Relaxed structures from a DFT study of the etch step (*Si)3Si(OH) + HF(g) + HF(g) → (*Si)3SiF + HF(g) + H2O(g) (HF replacing OH, with a second HF as the proton's relay) on Si(111), with one OH on each top Si atom

They can include metastable forms, forms that only their symmetry keeps from distorting, and reference structures, such as a clean host or a free molecule. Many lattices were held, and may come from another functional. Learned potentials proposed many of the starting structures, and made any amorphous part.

A slab (2 F, 20 H, 9 O and 54 Si atoms), relaxed in r2SCAN+rVV10 with the first 27 atoms held:
85
Lattice="11.531 0 0 -5.7655 9.9861 0 0 0 27.5" pbc="T T F"
H 1.922 1.11 6
H 5.765 1.11 6
H 9.609 1.11 6
H 0 4.439 6
H 3.843 4.439 6
H 7.687 4.439 6
H -1.922 7.767 6
H 1.922 7.767 6
H 5.765 7.767 6
Si 1.922 1.11 7.495
Si 5.765 1.11 7.495
Si 9.609 1.11 7.495
Si 0 4.438 7.495
Si 3.844 4.438 7.495
Si 7.687 4.438 7.495
Si -1.922 7.767 7.495
Si 1.922 7.767 7.495
Si 5.766 7.767 7.495
Si 0 0 8.28
Si 3.844 0 8.28
Si 7.687 0 8.28
Si -1.922 3.329 8.28
Si 1.922 3.329 8.28
Si 5.766 3.329 8.28
Si -3.844 6.657 8.28
Si 0 6.657 8.28
Si 3.844 6.657 8.28
Si -0.002 0.003 10.62
Si 3.837 0.012 10.643
Si 7.677 0.005 10.629
Si 1.925 3.326 10.638
Si 5.764 3.308 10.628
Si 9.614 3.318 10.634
Si -3.822 6.656 10.608
Si 0.001 6.664 10.624
Si 3.837 6.659 10.62
Si 5.781 5.543 11.327
Si 0.008 2.212 11.43
Si 7.689 2.217 11.44
Si -1.908 5.54 11.406
Si 1.916 5.549 11.414
Si -3.855 8.868 11.394
Si -0.008 8.88 11.42
Si 3.84 8.882 11.389
Si 3.84 2.231 11.475
Si 5.84 5.535 13.643
Si -3.859 8.85 13.736
Si 3.828 8.868 13.73
Si 0.02 2.202 13.789
Si 7.691 2.198 13.806
Si -1.891 5.533 13.754
Si 1.904 5.559 13.771
Si -0.026 8.872 13.773
Si 3.844 2.233 13.869
Si 3.901 4.532 14.447
Si 9.628 1.077 14.549
Si 7.725 4.428 14.532
Si -1.952 7.741 14.539
Si 5.734 7.716 14.472
Si 1.91 7.777 14.543
Si 1.922 1.049 14.58
Si 5.767 1.084 14.599
Si 0.005 4.415 14.581
O 4.076 4.856 16.144
O 5.598 7.41 16.126
O 1.889 0.772 16.215
O 5.774 0.885 16.249
O 9.639 0.895 16.206
O -0.122 4.415 16.229
O 7.7 4.421 16.194
O -2.06 7.63 16.197
O 1.964 7.695 16.202
H 4.544 5.696 16.337
H 8.07 5.204 16.62
H 9.684 1.71 16.721
H 5.41 8.178 16.681
H -2.287 8.451 16.65
H 1.753 8.511 16.672
H 2.489 1.265 16.799
H 5.317 1.535 16.8
H 0.689 4.371 16.758
H 3.135 4.581 16.941
F 2.37 4.167 17.581
F 3.623 2.111 17.822
H 3.111 2.939 17.848

A slab (2 F, 20 H, 9 O and 54 Si atoms), relaxed in r2SCAN+rVV10 with the first 27 atoms held:
85
Lattice="11.531 0 0 -5.7655 9.9861 0 0 0 27.5" pbc="T T F"
H 1.922 1.11 6
H 5.765 1.11 6
H 9.609 1.11 6
H 0 4.439 6
H 3.843 4.439 6
H 7.687 4.439 6
H -1.922 7.767 6
H 1.922 7.767 6
H 5.765 7.767 6
Si 1.922 1.11 7.495
Si 5.765 1.11 7.495
Si 9.609 1.11 7.495
Si 0 4.438 7.495
Si 3.844 4.438 7.495
Si 7.687 4.438 7.495
Si -1.922 7.767 7.495
Si 1.922 7.767 7.495
Si 5.766 7.767 7.495
Si 0 0 8.28
Si 3.844 0 8.28
Si 7.687 0 8.28
Si -1.922 3.329 8.28
Si 1.922 3.329 8.28
Si 5.766 3.329 8.28
Si -3.844 6.657 8.28
Si 0 6.657 8.28
Si 3.844 6.657 8.28
Si 7.684 -0.001 10.624
Si 11.525 0.001 10.621
Si -1.917 3.33 10.625
Si 1.925 3.331 10.633
Si 5.767 3.332 10.625
Si 0.01 6.65 10.634
Si -3.84 6.666 10.62
Si 3.836 6.654 10.636
Si -1.924 9.983 10.623
Si 0.005 2.215 11.405
Si 3.849 2.214 11.407
Si 7.689 2.22 11.396
Si -1.923 5.553 11.401
Si 5.774 5.556 11.399
Si -3.851 8.883 11.407
Si -0.003 8.872 11.401
Si 3.839 8.877 11.409
Si 1.925 5.539 11.466
Si 7.696 2.202 13.741
Si -1.93 5.551 13.746
Si 5.801 5.551 13.747
Si -0.022 8.85 13.748
Si 0.008 2.205 13.75
Si 3.854 2.177 13.759
Si -3.863 8.874 13.756
Si 3.828 8.863 13.76
Si 1.907 5.509 13.853
Si 5.792 1.072 14.526
Si 9.617 1.093 14.526
Si 3.902 4.405 14.472
Si 7.708 4.407 14.532
Si -1.952 7.758 14.542
Si 1.901 7.757 14.54
Si 5.748 7.758 14.542
Si 1.922 1.093 14.558
Si -0.066 4.405 14.569
F 4.085 4.344 16.099
O 5.839 0.92 16.19
O 1.942 0.962 16.214
O 9.615 0.996 16.193
O 7.724 4.26 16.191
O -0.323 4.385 16.2
O -1.992 7.677 16.203
O 5.72 7.665 16.206
O 1.866 7.751 16.227
H 9.642 1.847 16.648
H 1.647 8.603 16.629
H 5.971 1.738 16.684
H 1.979 1.786 16.728
H 8.077 5.012 16.681
H -2.156 8.513 16.656
H 5.696 8.514 16.664
H 0.385 4 16.756
H 2.22 6.436 17.338
F 1.756 3.513 17.561
H 3.541 5.688 17.594
H 2.135 4.464 17.702
O 2.624 5.732 17.898

A slab (2 F, 20 H, 9 O and 54 Si atoms), relaxed in r2SCAN+rVV10 with the first 27 atoms held:
85
Lattice="11.531 0 0 -5.7655 9.9861 0 0 0 27.5" pbc="T T F"
H 1.922 1.11 6
H 5.765 1.11 6
H 9.609 1.11 6
H 0 4.439 6
H 3.843 4.439 6
H 7.687 4.439 6
H -1.922 7.767 6
H 1.922 7.767 6
H 5.765 7.767 6
Si 1.922 1.11 7.495
Si 5.765 1.11 7.495
Si 9.609 1.11 7.495
Si 0 4.438 7.495
Si 3.844 4.438 7.495
Si 7.687 4.438 7.495
Si -1.922 7.767 7.495
Si 1.922 7.767 7.495
Si 5.766 7.767 7.495
Si 0 0 8.28
Si 3.844 0 8.28
Si 7.687 0 8.28
Si -1.922 3.329 8.28
Si 1.922 3.329 8.28
Si 5.766 3.329 8.28
Si -3.844 6.657 8.28
Si 0 6.657 8.28
Si 3.844 6.657 8.28
Si 3.849 0.004 10.633
Si 7.687 0.003 10.621
Si 1.92 3.318 10.623
Si 5.767 3.328 10.634
Si 9.602 3.332 10.633
Si -3.834 6.659 10.638
Si -0.015 6.66 10.623
Si 3.851 6.655 10.618
Si -5.755 9.985 10.618
Si -0.009 2.214 11.399
Si 3.845 2.224 11.429
Si 7.686 2.215 11.427
Si 1.915 5.548 11.357
Si 5.771 5.549 11.42
Si -3.837 8.88 11.42
Si 0.009 8.876 11.411
Si 3.849 8.877 11.373
Si -1.92 5.544 11.454
Si -0.025 2.202 13.742
Si 1.89 5.553 13.685
Si 3.859 8.857 13.705
Si 3.835 2.206 13.794
Si 7.681 2.194 13.788
Si -1.899 5.549 13.831
Si 5.766 5.558 13.782
Si -3.825 8.871 13.774
Si 0.023 8.856 13.761
Si 1.889 1.103 14.541
Si 9.607 1.054 14.538
Si 7.69 4.426 14.525
Si 3.797 4.461 14.46
Si 1.963 7.741 14.514
Si 5.772 7.779 14.545
Si 5.755 1.069 14.565
Si 0.043 4.404 14.552
Si -1.898 7.78 14.581
O 9.62 0.833 16.184
O 5.717 0.873 16.215
O 1.834 1.018 16.206
O 0.303 4.378 16.187
O 7.73 4.433 16.227
O 3.669 4.514 16.174
O 2.094 7.549 16.166
O 5.716 7.707 16.203
O -1.866 7.771 16.236
H 3.218 5.294 16.534
H 9.603 1.646 16.72
H 5.626 1.683 16.742
H 1.641 1.852 16.653
H -0.455 4.103 16.733
H 6.896 4.172 16.678
H 2.343 8.34 16.659
H 5.86 8.541 16.666
H -1.57 8.587 16.656
H 8.797 3.835 16.883
H 4.695 3.95 16.901
F 9.586 3.349 17.3
F 5.504 3.471 17.292

A slab (2 F, 20 H, 9 O and 54 Si atoms), relaxed in r2SCAN+rVV10 with the first 27 atoms held:
85
Lattice="11.531 0 0 -5.7655 9.9861 0 0 0 27.5" pbc="T T F"
H 1.922 1.11 6
H 5.765 1.11 6
H 9.609 1.11 6
H 0 4.439 6
H 3.843 4.439 6
H 7.687 4.439 6
H -1.922 7.767 6
H 1.922 7.767 6
H 5.765 7.767 6
Si 1.922 1.11 7.495
Si 5.765 1.11 7.495
Si 9.609 1.11 7.495
Si 0 4.438 7.495
Si 3.844 4.438 7.495
Si 7.687 4.438 7.495
Si -1.922 7.767 7.495
Si 1.922 7.767 7.495
Si 5.766 7.767 7.495
Si 0 0 8.28
Si 3.844 0 8.28
Si 7.687 0 8.28
Si -1.922 3.329 8.28
Si 1.922 3.329 8.28
Si 5.766 3.329 8.28
Si -3.844 6.657 8.28
Si 0 6.657 8.28
Si 3.844 6.657 8.28
Si 0.011 0.004 10.622
Si 3.854 0.013 10.64
Si 7.686 0.004 10.624
Si 1.922 3.31 10.626
Si 5.766 3.324 10.641
Si 9.607 3.325 10.632
Si 3.849 6.648 10.612
Si -3.844 6.662 10.627
Si -0.014 6.669 10.616
Si 1.908 5.542 11.339
Si -0.004 2.216 11.429
Si 7.69 2.216 11.438
Si -1.926 5.547 11.406
Si 5.769 5.547 11.418
Si -3.831 8.881 11.409
Si 0.01 8.879 11.426
Si 3.849 8.871 11.358
Si 3.845 2.229 11.465
Si 1.867 5.532 13.658
Si 3.858 8.847 13.683
Si -0.016 2.193 13.79
Si 3.843 2.224 13.848
Si 7.696 2.2 13.805
Si -1.931 5.549 13.758
Si 5.752 5.558 13.778
Si -3.819 8.867 13.758
Si 0.027 8.874 13.785
Si 9.609 1.028 14.549
Si -0.02 4.42 14.526
Si 7.68 4.442 14.528
Si 3.78 4.492 14.5
Si 1.966 7.714 14.488
Si -1.894 7.756 14.549
Si 5.775 7.784 14.527
Si 1.908 1.082 14.566
Si 5.775 1.094 14.604
O 2.116 7.441 16.139
O 9.631 0.742 16.183
O 1.854 0.883 16.221
O 0.031 4.381 16.19
O 7.712 4.438 16.223
O 3.624 4.709 16.188
O -1.85 7.623 16.206
O 5.722 7.742 16.186
O 5.745 0.98 16.254
H 3.068 5.481 16.401
H -0.256 5.183 16.642
H 5.848 8.589 16.632
H 9.131 1.365 16.743
H 6.948 4.844 16.705
H 2.477 8.176 16.651
H -1.783 8.449 16.7
H 6.425 1.46 16.759
H 1.728 1.678 16.751
H 7.847 3.245 16.914
H 4.811 4.816 17.082
F 7.866 2.342 17.381
F 5.62 4.908 17.63

A slab (2 F, 20 H, 9 O and 54 Si atoms), relaxed in r2SCAN+rVV10 with the first 27 atoms held:
85
Lattice="11.531 0 0 -5.7655 9.9861 0 0 0 27.5" pbc="T T F"
H 1.922 1.11 6
H 5.765 1.11 6
H 9.609 1.11 6
H 0 4.439 6
H 3.843 4.439 6
H 7.687 4.439 6
H -1.922 7.767 6
H 1.922 7.767 6
H 5.765 7.767 6
Si 1.922 1.11 7.495
Si 5.765 1.11 7.495
Si 9.609 1.11 7.495
Si 0 4.438 7.495
Si 3.844 4.438 7.495
Si 7.687 4.438 7.495
Si -1.922 7.767 7.495
Si 1.922 7.767 7.495
Si 5.766 7.767 7.495
Si 0 0 8.28
Si 3.844 0 8.28
Si 7.687 0 8.28
Si -1.922 3.329 8.28
Si 1.922 3.329 8.28
Si 5.766 3.329 8.28
Si -3.844 6.657 8.28
Si 0 6.657 8.28
Si 3.844 6.657 8.28
Si 0.015 0.001 10.62
Si 7.678 0.007 10.616
Si 1.928 3.332 10.615
Si 5.785 3.335 10.64
Si 9.603 3.334 10.628
Si 3.846 6.643 10.623
Si -0.005 6.654 10.628
Si 7.677 6.668 10.647
Si -1.925 9.969 10.626
Si 3.841 8.875 11.332
Si 0.003 2.226 11.376
Si 3.854 2.21 11.361
Si 7.701 2.211 11.448
Si 1.919 5.545 11.407
Si -1.932 5.552 11.421
Si 0.005 8.872 11.409
Si 5.763 5.551 11.466
Si -3.844 8.884 11.467
Si 3.828 8.869 13.644
Si 0.005 2.231 13.711
Si 3.877 2.193 13.69
Si 7.72 2.192 13.823
Si 1.905 5.547 13.758
Si -1.934 5.559 13.779
Si 0.008 8.874 13.758
Si 5.751 5.561 13.855
Si -3.848 8.895 13.85
Si 9.681 1.049 14.517
Si 1.939 1.181 14.522
Si -0.016 4.427 14.535
Si 3.809 4.386 14.497
Si 1.941 7.775 14.515
Si 5.767 1.098 14.56
Si 7.693 4.427 14.562
Si -1.899 7.769 14.573
Si 5.702 7.817 14.558
O 9.921 0.824 16.154
O 5.609 1.087 16.207
O 2.031 1.462 16.172
O 3.751 4.244 16.193
O -0.023 4.293 16.194
O -1.785 7.637 16.227
O 1.944 7.836 16.177
O 5.456 7.91 16.205
O 7.726 4.356 16.257
H 3.268 3.46 16.505
H 5.179 8.791 16.502
H 1.182 1.492 16.631
H 2.783 7.614 16.6
H 9.291 1.286 16.738
H 6.385 1.359 16.726
H 6.976 4.784 16.744
H -0.254 5.093 16.682
H -1.502 8.429 16.701
H 7.872 3.118 16.886
H 4.847 4.735 17.065
F 7.91 2.19 17.298
F 5.62 5.084 17.558

A slab (2 F, 20 H, 9 O and 54 Si atoms), relaxed in r2SCAN+rVV10 with the first 27 atoms held:
85
Lattice="11.531 0 0 -5.7655 9.9861 0 0 0 27.5" pbc="T T F"
H 1.922 1.11 6
H 5.765 1.11 6
H 9.609 1.11 6
H 0 4.439 6
H 3.843 4.439 6
H 7.687 4.439 6
H -1.922 7.767 6
H 1.922 7.767 6
H 5.765 7.767 6
Si 1.922 1.11 7.495
Si 5.765 1.11 7.495
Si 9.609 1.11 7.495
Si 0 4.438 7.495
Si 3.844 4.438 7.495
Si 7.687 4.438 7.495
Si -1.922 7.767 7.495
Si 1.922 7.767 7.495
Si 5.766 7.767 7.495
Si 0 0 8.28
Si 3.844 0 8.28
Si 7.687 0 8.28
Si -1.922 3.329 8.28
Si 1.922 3.329 8.28
Si 5.766 3.329 8.28
Si -3.844 6.657 8.28
Si 0 6.657 8.28
Si 3.844 6.657 8.28
Si 3.838 0.015 10.638
Si 11.525 -0.001 10.619
Si -1.911 3.326 10.629
Si 1.931 3.326 10.637
Si 5.762 3.309 10.625
Si -3.828 6.653 10.61
Si -0.001 6.662 10.628
Si 3.834 6.661 10.623
Si 1.917 9.985 10.627
Si 5.773 5.541 11.335
Si 0.012 2.211 11.417
Si 7.696 2.218 11.406
Si -1.915 5.545 11.416
Si 1.917 5.546 11.42
Si -3.853 8.869 11.381
Si -0.009 8.881 11.413
Si 3.84 8.879 11.412
Si 3.843 2.228 11.481
Si 5.817 5.528 13.654
Si -3.863 8.849 13.717
Si 0.03 2.199 13.77
Si 7.713 2.198 13.755
Si -1.901 5.539 13.771
Si 1.916 5.55 13.779
Si -0.027 8.868 13.763
Si 3.831 8.864 13.765
Si 3.852 2.218 13.875
Si 9.641 1.093 14.544
Si 7.708 4.414 14.514
Si 3.896 4.503 14.49
Si 5.748 7.71 14.484
Si -1.958 7.758 14.538
Si 1.897 7.769 14.546
Si 1.924 1.036 14.58
Si 5.809 1.087 14.564
Si 0.005 4.41 14.56
O 5.681 7.406 16.139
O 1.92 0.683 16.196
O 5.915 0.924 16.222
O 9.659 0.996 16.208
O -0.089 4.29 16.211
O 7.635 4.326 16.179
O 4.053 4.773 16.189
O -2.057 7.714 16.199
O 1.89 7.673 16.207
H 4.612 5.549 16.386
H -2.34 8.544 16.606
H 6.194 1.709 16.709
H 9.906 1.806 16.672
H 7.895 5.126 16.652
H 5.571 8.178 16.707
H 1.622 8.474 16.674
H 0.552 4.773 16.752
H 1.848 1.372 16.884
H 3 4.767 17.068
F 2.215 4.729 17.723
H 1.913 3.288 18.107
F 1.73 2.362 18.264

A slab (1 F, 17 H, 8 O and 54 Si atoms), relaxed in r2SCAN+rVV10 with the first 27 atoms held:
80
Lattice="11.531 0 0 -5.7655 9.9861 0 0 0 27.5" pbc="T T F"
H 1.922 1.11 6
H 5.765 1.11 6
H 9.609 1.11 6
H 0 4.439 6
H 3.843 4.439 6
H 7.687 4.439 6
H -1.922 7.767 6
H 1.922 7.767 6
H 5.765 7.767 6
Si 1.922 1.11 7.495
Si 5.765 1.11 7.495
Si 9.609 1.11 7.495
Si 0 4.438 7.495
Si 3.844 4.438 7.495
Si 7.687 4.438 7.495
Si -1.922 7.767 7.495
Si 1.922 7.767 7.495
Si 5.766 7.767 7.495
Si 0 0 8.28
Si 3.844 0 8.28
Si 7.687 0 8.28
Si -1.922 3.329 8.28
Si 1.922 3.329 8.28
Si 5.766 3.329 8.28
Si -3.844 6.657 8.28
Si 0 6.657 8.28
Si 3.844 6.657 8.28
Si 3.845 0.001 10.62
Si -1.92 3.333 10.625
Si 1.926 3.33 10.627
Si 5.764 3.332 10.628
Si -3.841 6.654 10.628
Si 0 6.654 10.629
Si 3.846 6.662 10.631
Si 1.926 9.983 10.625
Si 5.763 9.985 10.624
Si 0.002 2.22 11.398
Si 3.845 2.216 11.412
Si 7.689 2.219 11.394
Si -1.92 5.547 11.426
Si 1.926 5.549 11.416
Si 5.766 5.55 11.421
Si -3.841 8.877 11.394
Si 0 8.877 11.397
Si 3.846 8.878 11.428
Si 0.001 2.194 13.743
Si 7.692 2.193 13.738
Si -3.837 8.851 13.736
Si -0.003 8.853 13.741
Si 3.847 2.187 13.767
Si -1.919 5.522 13.787
Si 1.919 5.536 13.773
Si 5.776 5.537 13.78
Si 3.847 8.854 13.789
Si 1.914 1.071 14.522
Si 5.783 1.075 14.525
Si 9.612 1.091 14.534
Si 0.01 4.396 14.54
Si 3.847 4.413 14.504
Si 7.686 4.392 14.541
Si -1.92 7.745 14.535
Si 1.909 7.751 14.549
Si 5.786 7.754 14.552
F 3.844 4.361 16.128
O 1.876 0.923 16.188
O 5.825 0.948 16.192
O 9.609 1.03 16.202
O 0.037 4.237 16.204
O 7.659 4.222 16.204
O -1.926 7.661 16.2
O 1.838 7.654 16.209
O 5.859 7.675 16.213
H 9.618 1.888 16.643
H 1.736 1.744 16.674
H 6.017 1.768 16.663
H 7.576 5.042 16.704
H 0.138 5.06 16.698
H -1.943 8.508 16.66
H 1.791 8.498 16.674
H 5.947 8.523 16.664

A slab (1 F, 17 H, 8 O and 54 Si atoms), relaxed in r2SCAN+rVV10 with the first 27 atoms held:
80
Lattice="11.531 0 0 -5.7655 9.9861 0 0 0 27.5" pbc="T T F"
H 1.922 1.11 6
H 5.765 1.11 6
H 9.609 1.11 6
H 0 4.439 6
H 3.843 4.439 6
H 7.687 4.439 6
H -1.922 7.767 6
H 1.922 7.767 6
H 5.765 7.767 6
Si 1.922 1.11 7.495
Si 5.765 1.11 7.495
Si 9.609 1.11 7.495
Si 0 4.438 7.495
Si 3.844 4.438 7.495
Si 7.687 4.438 7.495
Si -1.922 7.767 7.495
Si 1.922 7.767 7.495
Si 5.766 7.767 7.495
Si 0 0 8.28
Si 3.844 0 8.28
Si 7.687 0 8.28
Si -1.922 3.329 8.28
Si 1.922 3.329 8.28
Si 5.766 3.329 8.28
Si -3.844 6.657 8.28
Si 0 6.657 8.28
Si 3.844 6.657 8.28
Si 3.846 0.001 10.619
Si 1.925 3.332 10.624
Si 5.769 3.334 10.63
Si 9.602 3.33 10.627
Si -0.001 6.649 10.628
Si -3.839 6.657 10.632
Si 3.848 6.658 10.63
Si 1.921 9.984 10.627
Si 5.764 9.985 10.62
Si -0.001 2.221 11.384
Si 3.847 2.219 11.4
Si 7.685 2.214 11.42
Si -1.92 5.543 11.431
Si 1.927 5.548 11.416
Si 5.77 5.552 11.428
Si -3.841 8.882 11.395
Si -0.002 8.87 11.397
Si 3.844 8.877 11.414
Si -0.004 2.199 13.723
Si 3.848 2.202 13.748
Si -3.836 8.876 13.738
Si 0.003 8.868 13.742
Si 7.692 2.211 13.776
Si -1.907 5.543 13.794
Si 1.923 5.54 13.773
Si 5.787 5.554 13.792
Si 3.843 8.857 13.768
Si 1.915 1.103 14.518
Si 5.771 1.094 14.532
Si 9.619 1.086 14.53
Si 0.015 4.393 14.535
Si 3.857 4.424 14.501
Si -1.917 7.78 14.537
Si 1.912 7.755 14.544
Si 5.784 7.78 14.549
Si 7.708 4.428 14.561
F 3.866 4.37 16.125
O 1.89 1.042 16.187
O 9.67 0.972 16.196
O 5.832 1.103 16.202
O 0.064 4.188 16.195
O 7.802 4.455 16.226
O 1.866 7.656 16.204
O 5.859 7.76 16.213
O -1.854 7.88 16.201
H 5.071 0.701 16.639
H 1.633 1.867 16.616
H 5.689 8.61 16.639
H 9.686 1.814 16.667
H 7.023 4.14 16.698
H 0.153 4.994 16.717
H -2.66 7.61 16.658
H 1.826 8.495 16.677

A slab (1 F, 17 H, 8 O and 54 Si atoms), relaxed in r2SCAN+rVV10 with the first 27 atoms held:
80
Lattice="11.531 0 0 -5.7655 9.9861 0 0 0 27.5" pbc="T T F"
H 1.922 1.11 6
H 5.765 1.11 6
H 9.609 1.11 6
H 0 4.439 6
H 3.843 4.439 6
H 7.687 4.439 6
H -1.922 7.767 6
H 1.922 7.767 6
H 5.765 7.767 6
Si 1.922 1.11 7.495
Si 5.765 1.11 7.495
Si 9.609 1.11 7.495
Si 0 4.438 7.495
Si 3.844 4.438 7.495
Si 7.687 4.438 7.495
Si -1.922 7.767 7.495
Si 1.922 7.767 7.495
Si 5.766 7.767 7.495
Si 0 0 8.28
Si 3.844 0 8.28
Si 7.687 0 8.28
Si -1.922 3.329 8.28
Si 1.922 3.329 8.28
Si 5.766 3.329 8.28
Si -3.844 6.657 8.28
Si 0 6.657 8.28
Si 3.844 6.657 8.28
Si 0.002 0.002 10.623
Si 3.848 0.001 10.626
Si 7.688 0.003 10.624
Si 1.929 3.325 10.63
Si 5.76 3.332 10.633
Si 9.607 3.328 10.625
Si 0.004 6.651 10.62
Si 3.847 6.659 10.63
Si 7.685 6.654 10.626
Si 0.001 2.221 11.403
Si 3.846 2.213 11.435
Si 7.683 2.221 11.409
Si -1.919 5.548 11.4
Si 1.926 5.545 11.409
Si 5.766 5.55 11.43
Si -3.841 8.875 11.397
Si 0.005 8.867 11.395
Si 3.846 8.882 11.406
Si -1.92 5.527 13.747
Si -3.832 8.852 13.741
Si 0.001 8.863 13.738
Si -0.001 2.201 13.751
Si 3.84 2.195 13.803
Si 7.677 2.209 13.758
Si 1.913 5.548 13.761
Si 5.775 5.543 13.795
Si 3.848 8.875 13.756
Si 1.905 1.067 14.536
Si 9.601 1.104 14.533
Si -0.002 4.411 14.527
Si 3.835 4.433 14.513
Si 7.702 4.416 14.549
Si -1.909 7.737 14.522
Si 1.922 7.774 14.53
Si 5.773 7.772 14.541
Si 5.769 1.08 14.551
F 3.791 4.458 16.137
O 1.848 0.884 16.197
O 5.707 1.028 16.213
O 9.576 1.041 16.202
O -0.016 4.272 16.193
O 7.762 4.304 16.209
O -1.903 7.615 16.188
O 5.773 7.744 16.211
O 1.841 7.843 16.197
H 6.508 0.709 16.646
H 9.626 1.901 16.638
H 6.008 8.583 16.626
H 1.815 1.698 16.713
H -0.084 5.103 16.678
H 7.718 5.138 16.69
H 2.668 7.666 16.66
H -1.807 8.448 16.664

A slab (1 F, 17 H, 8 O and 54 Si atoms), relaxed in r2SCAN+rVV10 with the first 27 atoms held:
80
Lattice="11.531 0 0 -5.7655 9.9861 0 0 0 27.5" pbc="T T F"
H 1.922 1.11 6
H 5.765 1.11 6
H 9.609 1.11 6
H 0 4.439 6
H 3.843 4.439 6
H 7.687 4.439 6
H -1.922 7.767 6
H 1.922 7.767 6
H 5.765 7.767 6
Si 1.922 1.11 7.495
Si 5.765 1.11 7.495
Si 9.609 1.11 7.495
Si 0 4.438 7.495
Si 3.844 4.438 7.495
Si 7.687 4.438 7.495
Si -1.922 7.767 7.495
Si 1.922 7.767 7.495
Si 5.766 7.767 7.495
Si 0 0 8.28
Si 3.844 0 8.28
Si 7.687 0 8.28
Si -1.922 3.329 8.28
Si 1.922 3.329 8.28
Si 5.766 3.329 8.28
Si -3.844 6.657 8.28
Si 0 6.657 8.28
Si 3.844 6.657 8.28
Si 3.847 0.001 10.619
Si 11.53 0 10.62
Si 1.925 3.332 10.624
Si 5.769 3.334 10.631
Si 9.602 3.33 10.627
Si -0.001 6.65 10.628
Si -3.838 6.657 10.631
Si 3.849 6.658 10.63
Si 1.921 9.984 10.627
Si -0.001 2.222 11.387
Si 3.847 2.219 11.401
Si 7.685 2.214 11.419
Si -1.92 5.543 11.431
Si 1.928 5.549 11.415
Si 5.77 5.552 11.427
Si -3.84 8.882 11.394
Si -0.002 8.87 11.399
Si 3.845 8.877 11.411
Si -0.005 2.199 13.727
Si -3.835 8.877 13.736
Si 0.006 8.868 13.745
Si 3.847 2.202 13.75
Si 7.69 2.211 13.775
Si -1.907 5.543 13.795
Si 1.924 5.54 13.771
Si 5.787 5.554 13.791
Si 3.845 8.857 13.764
Si 1.914 1.102 14.519
Si 5.771 1.093 14.534
Si 9.615 1.084 14.529
Si 0.016 4.395 14.536
Si 3.857 4.424 14.5
Si -1.916 7.78 14.537
Si 1.917 7.754 14.543
Si 5.786 7.781 14.547
Si 7.708 4.428 14.561
F 3.866 4.373 16.125
O 1.885 1.034 16.188
O 9.657 0.962 16.196
O 5.834 1.105 16.202
O 0.07 4.199 16.197
O 7.799 4.454 16.226
O 1.879 7.655 16.204
O 5.859 7.762 16.212
O -1.855 7.88 16.201
H 5.086 0.681 16.641
H 1.629 1.858 16.62
H 5.711 8.617 16.635
H 9.635 1.799 16.674
H 7.01 4.16 16.696
H 0.173 5.007 16.713
H -2.658 7.601 16.658
H 1.891 8.494 16.678

A slab (1 F, 17 H, 8 O and 54 Si atoms), relaxed in r2SCAN+rVV10 with the first 27 atoms held:
80
Lattice="11.531 0 0 -5.7655 9.9861 0 0 0 27.5" pbc="T T F"
H 1.922 1.11 6
H 5.765 1.11 6
H 9.609 1.11 6
H 0 4.439 6
H 3.843 4.439 6
H 7.687 4.439 6
H -1.922 7.767 6
H 1.922 7.767 6
H 5.765 7.767 6
Si 1.922 1.11 7.495
Si 5.765 1.11 7.495
Si 9.609 1.11 7.495
Si 0 4.438 7.495
Si 3.844 4.438 7.495
Si 7.687 4.438 7.495
Si -1.922 7.767 7.495
Si 1.922 7.767 7.495
Si 5.766 7.767 7.495
Si 0 0 8.28
Si 3.844 0 8.28
Si 7.687 0 8.28
Si -1.922 3.329 8.28
Si 1.922 3.329 8.28
Si 5.766 3.329 8.28
Si -3.844 6.657 8.28
Si 0 6.657 8.28
Si 3.844 6.657 8.28
Si 3.845 0 10.62
Si -1.921 3.332 10.625
Si 1.925 3.33 10.628
Si 5.764 3.33 10.628
Si -3.842 6.654 10.628
Si 0 6.654 10.628
Si 3.845 6.66 10.631
Si 1.926 9.984 10.625
Si 5.763 9.985 10.624
Si 0.002 2.219 11.399
Si 3.845 2.215 11.411
Si 7.689 2.218 11.399
Si -1.921 5.547 11.424
Si 1.925 5.548 11.417
Si 5.765 5.549 11.42
Si -3.841 8.877 11.396
Si 0 8.876 11.397
Si 3.846 8.877 11.425
Si 0 2.192 13.745
Si 7.692 2.192 13.744
Si -0.005 8.85 13.741
Si -3.84 8.851 13.739
Si 3.846 2.185 13.766
Si -1.922 5.523 13.783
Si 1.915 5.535 13.773
Si 5.773 5.535 13.779
Si 3.844 8.852 13.783
Si 1.913 1.071 14.525
Si 5.779 1.07 14.525
Si 9.612 1.086 14.535
Si 0.005 4.396 14.539
Si 3.843 4.411 14.503
Si 7.686 4.394 14.541
Si -1.922 7.743 14.535
Si 1.909 7.75 14.549
Si 5.78 7.751 14.55
F 3.84 4.357 16.127
O 1.878 0.933 16.191
O 5.814 0.93 16.191
O 9.613 1.012 16.203
O 0.034 4.243 16.203
O 7.664 4.236 16.205
O -1.925 7.654 16.201
O 1.844 7.656 16.209
O 5.847 7.665 16.21
H 1.725 1.755 16.673
H 5.959 1.752 16.673
H 9.612 1.866 16.652
H 0.139 5.069 16.691
H 7.595 5.062 16.699
H -1.924 8.501 16.663
H 1.794 8.501 16.672
H 5.901 8.511 16.669
